Simulation summary

At the MACE-MPA-0 (machine-learned potential) level, the (101) facet of YNi2Cu4 (space group I4/mmm) (thickness t = 7.6 Å) shows a surface energy of 1.5 J/m2. At the HSE06 hybrid DFT level, the (110) surface of W5Mo (space group C2/m) (9.0 Å film) (remark: doubtful: it includes the strain energy of another functional's geometry) shows a surface energy of 4.2 J/m2.